DFT results

CsSrPrBr6 [No. 163] was studied in r2SCAN+rVV10, where its electron DOS mass mde equals 14 m_e, its Nc at room temperature equals 1.4e+21 per cm³, its gap to the next-higher conduction band equals 0.00 eV, its hole effective mass mh* equals 4.4 m_e, its mh* (DOS) equals 11 m_e and its VB effective density of states at room temperature equals 9.2e+20 per cm³. α-zinc metaphosphate [No. 15] was studied in r²SCAN, where its electron DOS mass mde equals 0.47 m_e, its Nc at room temperature equals 8.2e+18 per cm³, its gap to the next-higher conduction band equals 1.82 eV, its hole effective mass mh* equals 4.7 m_e, its mh* (DOS) equals 7.7 m_e and its VB effective density of states at room temperature equals 5.4e+20 per cm³. Within r2SCAN+rVV10, C2H7O8P2Yb [No. 2] is found to have an electron DOS mass mde of 19 m_e, a Nc at room temperature of 2.1e+21 per cm³, an energy separation to the next conduction band of the same spin of 0.04 eV, an opposite-spin CB edge relative to the overall CB minimum of 4.88 eV, a hole effective mass mh* of 4.7 m_e and an in-plane hole effective mass m*h,∥ of 5.3 m_e. RbCoFeCl6 [No. 5] was studied in r2SCAN+U+rVV10, where its electron DOS mass mde equals 14 m_e, its Nc at room temperature equals 1.4e+21 per cm³, its energy separation to the next conduction band of the same spin equals 0.00 eV, its opposite-spin CB edge relative to the overall CB minimum equals 3.36 eV, its hole effective mass mh* equals 6.3 m_e and its mh* (DOS) equals 7.3 m_e. Within r2SCAN+rVV10, KNbBr6 [No. 15] is found to have an electron DOS mass mde of 2.2 m_e, a Nc at room temperature of 8.2e+19 per cm³, a gap to the next-higher conduction band of 0.10 eV, a hole effective mass mh* of 4.7 m_e, a mh* (DOS) of 9.8 m_e and a VB effective density of states at room temperature of 7.7e+20 per cm³. YAlS3 [Pnma] was studied in r²SCAN, where its electron DOS mass mde equals 2.2 m_e, its Nc at room temperature equals 8.3e+19 per cm³, its gap to the next-higher conduction band equals 0.00 eV, its hole effective mass mh* equals 0.89 m_e, its mh* (DOS) equals 1.0 m_e and its VB effective density of states at room temperature equals 2.6e+19 per cm³. VO2 (vanadium(IV) oxide) [No. 1] was studied in r2SCAN+U, where its electron DOS mass mde equals 3.8 m_e, its Nc at room temperature equals 1.9e+20 per cm³, its energy separation to the next conduction band of the same spin equals 0.17 eV, its opposite-spin CB edge relative to the overall CB minimum equals 0.93 eV, its hole effective mass mh* equals 7.5 m_e and its mh* (DOS) equals 5.8 m_e. Within r2SCAN+U, BaCrAsO6 [No. 149] is found to have an electron DOS mass mde of 17 m_e, a Nc at room temperature of 1.8e+21 per cm³, an energy separation to the next conduction band of the same spin of 0.02 eV, a hole effective mass mh* of 5.3 m_e, a mh* (DOS) of 4.4 m_e and a VB effective density of states at room temperature of 2.3e+20 per cm³.